Calculated properties

formula & space group & system & theory & remark & HSE06-calculated migration energy E$_{m}$ of Cu_i along the easiest route [eV] \\
\hline
orthorhombic ordered Cd$_{0.25}$Zn$_{0.75}$O & Pmn2$_{1}$ & ion: Cu, by: interstitial, directions: 1 & a search for hops corrected in HSE06 (with a learned potential, which alone relaxed some or all structures) & - & 0.538 \\
ScCrO3 & R-3 & ion: Cu, by: interstitial, directions: 1 & a search for hops corrected in HSE06 (with a learned potential, which alone relaxed some or all structures) & - & 1.565 \\
MgZrN2 & I41/amd & - & a search for hops corrected in HSE06 (with a learned potential, which alone relaxed some or all structures) & - & 0.825 \\
orthorhombic FeGaO$_{3}$ & - & - & HSE06 (on a learned potential's structures, which DFT didn't relax again where its forces were small, with any size correction from that potential's own relaxations, and in HSE06's lattice) & here with no correction for the supercell's size & 0.343 \\
orthorhombic Hf(CN$_{2}$)$_{2}$ & Pbcn & - & a search for hops corrected in HSE06 (with a learned potential, which alone relaxed some or all structures) & here with no correction for the supercell's size & 0.578 \\
orthorhombic Gd$_{3}$GaO$_{6}$ & Cmc2$_{1}$ & ion: Cu, by: interstitial, directions: 1 & a search for hops corrected in HSE06 (with a learned potential, which alone relaxed some or all structures) & - & 0.572 \\
tetragonal MgInGaO$_{4}$ & P4$_{1}$22 & ion: Cu, by: interstitial, directions: 1 & HSE06 (on a learned potential's structures, which DFT didn't relax again where its forces were small, with any size correction from that potential's own relaxations, and in HSE06's lattice) & - & 0.476 \\
fergusonite LaNbO$_{4}$ & - & ion: Cu, by: interstitial, directions: 1 & a search for hops corrected in HSE06 (with a learned potential, which alone relaxed some or all structures) & here with no correction for the supercell's size & 0.532 \\
tetragonal SrV$_{4}$O$_{9}$ & P4/n & - & HSE06 (on a learned potential's structures, which DFT didn't relax again where its forces were small, with any size correction from that potential's own relaxations, and in HSE06's lattice) & - & 0.651 \\
rhombohedral Zn$_{2}$Al$_{3}$CrO$_{8}$ & R-3m & - & HSE06 (on a learned potential's structures, which DFT didn't relax again where its forces were small, with any size correction from that potential's own relaxations, and in HSE06's lattice) & - & 0.395 \\
tetragonal Ba$_{3}$Mo$_{2}$O$_{7}$ & I4/mmm & - & a search for hops corrected in HSE06 (with a learned potential, which alone relaxed some or all structures) & - & 0.159 \\
Zn2HfO4 & C2/m & - & HSE06 (on a learned potential's structures, which DFT didn't relax again where its forces were small, with any size correction from that potential's own relaxations, and in HSE06's lattice) & - & 0.163 \\
cubic Ni$_{2}$SiO$_{4}$ & Fd-3m & - & HSE06 (on a learned potential's structures, which DFT didn't relax again where its forces were small, with any size correction from that potential's own relaxations, and in HSE06's lattice) & - & 0.144 \\
trigonal MnAs$_{2}$O$_{6}$ & P-31m & - & HSE06 (on a learned potential's structures, which DFT didn't relax again where its forces were small, with any size correction from that potential's own relaxations, and in HSE06's lattice) & - & 0.087 \\
trigonal Bi$_{2}$Mg$_{4}$O$_{9}$ & P-3c1 & - & HSE06 (on a learned potential's structures, which DFT didn't relax again where its forces were small, with any size correction from that potential's own relaxations, and in HSE06's lattice) & - & 1.05 \\
rhombohedral Zn$_{2}$FeSbO$_{6}$ & R3 & - & HSE06 (on a learned potential's structures, which DFT didn't relax again where its forces were small, with any size correction from that potential's own relaxations, and in HSE06's lattice) & here with no correction for the supercell's size & 0.307 \\
scheelite-type CaMoO4 & I41/a & - & HSE06 (on a learned potential's structures, which DFT didn't relax again where its forces were small, with any size correction from that potential's own relaxations, and in HSE06's lattice) & - & 1.046 \\
β-cristobalite SiO2 & I-42d & - & HSE06 (on a learned potential's structures, which DFT didn't relax again where its forces were small, with any size correction from that potential's own relaxations, and in HSE06's lattice) & here with no correction for the supercell's size & 0.184 \\